According to PBEsol on HSE06 bands+SOC, CsNaPH (P3m1) has a 300 K electron mobility averaged over x, y and z of 61.54 cm²/Vs, a μ$_{n}$ (⊥ c, T = 300 K) of 73.07 cm²/Vs and a μ$_{e}$ along c at room temperature of 38.48 cm²/Vs. At the PBEsol on HSE06 bands+SOC level, Sn$_{2}$GeSi (#115) shows a 300 K electron mobility averaged over x, y and z of 14080 cm²/Vs, a μ$_{n}$ (⊥ c, T = 300 K) of 13300 cm²/Vs, a μ$_{e}$ along c at room temperature of 15630 cm²/Vs, an average in-plane electron mobility at room temperature (strain plane) of 13300 cm²/Vs and a μ$_{n}$ (300 K, normal to strain plane) of 15630 cm²/Vs. According to PBEsol on HSE06 bands+SOC, Sc$_{3}$InN$_{4}$ (#65) ((001)-plane biaxial strain: +4.5%) (remark: doubtful) has a 300 K electron mobility averaged over x, y and z of 247.3 cm²/Vs, an average in-plane electron mobility at room temperature (strain plane) of 198.9 cm²/Vs, a μ$_{n}$ (300 K, normal to strain plane) of 344.2 cm²/Vs, a p-type carrier mobility at room temperature (orientational average) of 145.9 cm²/Vs, an average hole drift mobility in the plane of strain at room temperature of 73.44 cm²/Vs and a hole mobility μ$_{⊥}$ at room temperature (perpendicular to the strain plane) of 290.9 cm²/Vs. At the PBEsol on HSE06 bands+SOC level, CdZnS$_{2}$ (#115) (under 0.5 GPa) shows a 300 K electron mobility averaged over x, y and z of 416.2 cm²/Vs, a μ$_{n}$ (⊥ c, T = 300 K) of 416.3 cm²/Vs, a μ$_{e}$ along c at room temperature of 416.1 cm²/Vs, a p-type carrier mobility at room temperature (orientational average) of 44.60 cm²/Vs, a hole mobility in the ab plane at room temperature of 45.75 cm²/Vs and an out-of-plane (c-axis) hole mobility at room temperature of 42.31 cm²/Vs. At the PBEsol on HSE06 bands+SOC level, Li$_{2}$CN$_{2}$ (#166) shows a 300 K electron mobility averaged over x, y and z of 74.91 cm²/Vs, a μ$_{n}$ (⊥ c, T = 300 K) of 96.42 cm²/Vs and a μ$_{e}$ along c at room temperature of 31.89 cm²/Vs. According to PBEsol on HSE06 bands+SOC, BeS (#136) (+1% [001] uniaxial strain) has a 300 K electron mobility averaged over x, y and z of 387.8 cm²/Vs, a μ$_{e}$ along the stress axis at room temperature of 343.0 cm²/Vs, an average μ$_{e}$ perpendicular to the stress direction at room temperature of 410.2 cm²/Vs, a p-type carrier mobility at room temperature (orientational average) of 108.5 cm²/Vs, a hole mobility along the stress direction at room temperature of 88.17 cm²/Vs and an average μ$_{h}$ normal to the stress axis at room temperature of 118.7 cm²/Vs. At the PBEsol on HSE06 bands+SOC level, alpha-HgS ((0001)-plane biaxial strain: +2%) shows a 300 K electron mobility averaged over x, y and z of 42.19 cm²/Vs, an average in-plane electron mobility at room temperature (strain plane) of 34.53 cm²/Vs and a μ$_{n}$ (300 K, normal to strain plane) of 57.50 cm²/Vs. As measured, unstrained HgS (cinnabar (trigonal), P3121) has an electron mobility of 50 cm²/(V s). According to PBEsol on HSE06 bands+SOC, NaAgC$_{2}$ (#123) has a 300 K electron mobility averaged over x, y and z of 80.80 cm²/Vs, a μ$_{n}$ (⊥ c, T = 300 K) of 72.65 cm²/Vs, a μ$_{e}$ along c at room temperature of 97.10 cm²/Vs, a p-type carrier mobility at room temperature (orientational average) of 23.61 cm²/Vs, a hole mobility in the ab plane at room temperature of 25.69 cm²/Vs and an out-of-plane (c-axis) hole mobility at room temperature of 19.45 cm²/Vs. According to PBEsol on HSE06 bands+SOC, wurtzite ZnS (#186) (-1.2% [11$\bar{2}$0] uniaxial strain) has a 300 K electron mobility averaged over x, y and z of 441.1 cm²/Vs, a μ$_{e}$ along the stress axis at room temperature of 422.8 cm²/Vs, an average μ$_{e}$ perpendicular to the stress direction at room temperature of 450.2 cm²/Vs, a p-type carrier mobility at room temperature (orientational average) of 50.96 cm²/Vs, a hole mobility along the stress direction at room temperature of 91.61 cm²/Vs and an average μ$_{h}$ normal to the stress axis at room temperature of 30.64 cm²/Vs. Experiment gives unstrained ZnS (phase not stated) an electron mobility of 180 cm²/(V s) (300 K, high-purity) and a hole mobility of 10 cm²/(V s) (300 K, high purity). At the PBEsol on HSE06 bands+SOC level, ScInN2 (R-3m) (at 6 GPa) shows a 300 K electron mobility averaged over x, y and z of 127.7 cm²/Vs, a μ$_{n}$ (⊥ c, T = 300 K) of 126.5 cm²/Vs, a μ$_{e}$ along c at room temperature of 129.9 cm²/Vs, a p-type carrier mobility at room temperature (orientational average) of 194.5 cm²/Vs, a hole mobility in the ab plane at room temperature of 250.7 cm²/Vs and an out-of-plane (c-axis) hole mobility at room temperature of 82.12 cm²/Vs. At the PBEsol on HSE06 bands+SOC level, InAl$_{2}$N$_{3}$ (#44) ((010)-plane biaxial strain: +0.5%) shows a 300 K electron mobility averaged over x, y and z of 682.2 cm²/Vs, an average in-plane electron mobility at room temperature (strain plane) of 697.5 cm²/Vs, a μ$_{n}$ (300 K, normal to strain plane) of 651.9 cm²/Vs, a p-type carrier mobility at room temperature (orientational average) of 24.95 cm²/Vs, an average hole drift mobility in the plane of strain at room temperature of 34.49 cm²/Vs and a hole mobility μ$_{⊥}$ at room temperature (perpendicular to the strain plane) of 5.870 cm²/Vs. According to PBEsol on HSE06 bands+SOC, YAuTe$_{2}$ (#166) has a 300 K electron mobility averaged over x, y and z of 30.23 cm²/Vs, a μ$_{n}$ (⊥ c, T = 300 K) of 24.57 cm²/Vs, a μ$_{e}$ along c at room temperature of 41.54 cm²/Vs, a p-type carrier mobility at room temperature (orientational average) of 196.3 cm²/Vs, a hole mobility in the ab plane at room temperature of 184.4 cm²/Vs and an out-of-plane (c-axis) hole mobility at room temperature of 220.2 cm²/Vs. According to PBEsol on HSE06 bands+SOC, AlBNP (#26) ((001)-plane biaxial strain: +2%) has a 300 K electron mobility averaged over x, y and z of 151.3 cm²/Vs, an average in-plane electron mobility at room temperature (strain plane) of 188.8 cm²/Vs, a μ$_{n}$ (300 K, normal to strain plane) of 76.31 cm²/Vs, a p-type carrier mobility at room temperature (orientational average) of 155.7 cm²/Vs, an average hole drift mobility in the plane of strain at room temperature of 191.2 cm²/Vs and a hole mobility μ$_{⊥}$ at room temperature (perpendicular to the strain plane) of 84.72 cm²/Vs. According to PBEsol on HSE06 bands+SOC, MgZnS$_{2}$ (#156) ((0001)-plane biaxial strain: -1.2%) has a 300 K electron mobility averaged over x, y and z of 302.4 cm²/Vs, an average in-plane electron mobility at room temperature (strain plane) of 312.7 cm²/Vs, a μ$_{n}$ (300 K, normal to strain plane) of 281.9 cm²/Vs, a p-type carrier mobility at room temperature (orientational average) of 21.05 cm²/Vs, an average hole drift mobility in the plane of strain at room temperature of 26.35 cm²/Vs and a hole mobility μ$_{⊥}$ at room temperature (perpendicular to the strain plane) of 10.46 cm²/Vs. At the PBEsol on HSE06 bands+SOC level, In$_{4}$C$_{2}$SSe (#82) shows a 300 K electron mobility averaged over x, y and z of 1411 cm²/Vs, a μ$_{n}$ (⊥ c, T = 300 K) of 1443 cm²/Vs, a μ$_{e}$ along c at room temperature of 1348 cm²/Vs, a p-type carrier mobility at room temperature (orientational average) of 67.32 cm²/Vs, a hole mobility in the ab plane at room temperature of 73.02 cm²/Vs and an out-of-plane (c-axis) hole mobility at room temperature of 55.92 cm²/Vs. At the PBEsol on HSE06 bands+SOC level, InN (F-43m) (-1.2% uniaxial strain along [111]) shows a 300 K electron mobility averaged over x, y and z of 11200 cm²/Vs, a μ$_{e}$ along the stress axis at room temperature of 11500 cm²/Vs and an average μ$_{e}$ perpendicular to the stress direction at room temperature of 11050 cm²/Vs. Measurements on unstrained InN (zincblende, F-43m) find an electron mobility of 220 cm²/(V s) (300 K). According to PBEsol on HSE06 bands+SOC, half-Heusler NbRhSn (-0.75% [111] uniaxial strain) has a 300 K electron mobility averaged over x, y and z of 709.0 cm²/Vs, a μ$_{e}$ along the stress axis at room temperature of 691.9 cm²/Vs and an average μ$_{e}$ perpendicular to the stress direction at room temperature of 717.5 cm²/Vs. At the PBEsol on HSE06 bands+SOC level, AlSiP (#156) (remark: doubtful) shows a 300 K electron mobility averaged over x, y and z of 536.9 cm²/Vs. According to PBEsol on HSE06 bands+SOC, CdZnTe$_{2}$ (#160) ([1$\bar{1}$00], [0001] shear strain component = +4.5%) has a 300 K electron mobility averaged over x, y and z of 1042 cm²/Vs and a p-type carrier mobility at room temperature (orientational average) of 146.1 cm²/Vs. At the PBEsol on HSE06 bands+SOC level, BS (#160) shows a 300 K electron mobility averaged over x, y and z of 92.33 cm²/Vs, a μ$_{n}$ (⊥ c, T = 300 K) of 126.3 cm²/Vs, a μ$_{e}$ along c at room temperature of 24.48 cm²/Vs, a p-type carrier mobility at room temperature (orientational average) of 121.8 cm²/Vs, a hole mobility in the ab plane at room temperature of 59.21 cm²/Vs and an out-of-plane (c-axis) hole mobility at room temperature of 246.8 cm²/Vs. At the PBEsol on HSE06 bands+SOC level, MgZnO$_{2}$ (#123) (under 10 GPa) shows a 300 K electron mobility averaged over x, y and z of 360.5 cm²/Vs, a μ$_{n}$ (⊥ c, T = 300 K) of 361.2 cm²/Vs and a μ$_{e}$ along c at room temperature of 359.3 cm²/Vs. At the PBEsol on HSE06 bands+SOC level, SnSi$_{7}$ (#25) shows a 300 K electron mobility averaged over x, y and z of 1192 cm²/Vs and a p-type carrier mobility at room temperature (orientational average) of 472.2 cm²/Vs. According to PBEsol on HSE06 bands+SOC, CsInS$_{2}$ (#119) has a 300 K electron mobility averaged over x, y and z of 108.2 cm²/Vs, a μ$_{n}$ (⊥ c, T = 300 K) of 112.9 cm²/Vs and a μ$_{e}$ along c at room temperature of 98.90 cm²/Vs. According to PBEsol on HSE06 bands+SOC, KCaP (#129) has a 300 K electron mobility averaged over x, y and z of 78.53 cm²/Vs, a μ$_{n}$ (⊥ c, T = 300 K) of 82.21 cm²/Vs and a μ$_{e}$ along c at room temperature of 71.19 cm²/Vs.